Calculated properties

Calculations on the reaction Ge-H* + Zr(NMe2)4 → Ge-NMe2* + ZrH(NMe2)3 (ligand's swap with surface hydrogen) on dimerized Ge(100)-(2×1), θ(H) = 1 ML, one H on every dimer atom (lateral cell area of 1.28 nm²) with ωB97M-V//r2SCAN+rVV10 (remark: not checked against measurements) yield a binding energy before reaction (negative if bound) of -0.81 eV, an energy of reaction between isolated reactants and isolated products of 0.73 eV, an energy change from separated reactants to products still adsorbed on the surface of -0.56 eV and an energy of desorption of the gaseous product of 1.29 eV. With RPBE//r2SCAN+rVV10, we obtain for the reaction Y-O-H* + GaMe3 → Y-O-GaMe2* + CH4 (next cycle's ligand exchange; following O-H* + YCp3 → O-Y(C5H5)2* + CpH and then O-Y(C5H5)2* + H2O → O-Y(C5H5)(OH)* + CpH and then O-Y(C5H5)(OH)* + H2O → O-Y(OH)2* + CpH; the grafted Y is bonded to three O and one OH of the surface) on α-cristobalite SiO2(101) with 4.9 single silanols per nm² (1.63 nm² cell) (remark: not checked against measurements; a surface group had already gained or lost an atom, unlike in the equation; the starting fragment isn't quite the equation's) an initial-state adsorption energy ΔE_ads (negative if energetically favourable) of -0.39 eV, an E(separated products) − E(separated reactants) of -1.04 eV, a relative energy of the adsorbed product state before desorption (separated reactants = 0) of -0.98 eV and a volatile by-product desorption energy of -0.06 eV.